compound	symmetry	method	elastic tensor component C15 [GPa]
RaPbF6	R-3	r²SCAN	-0.5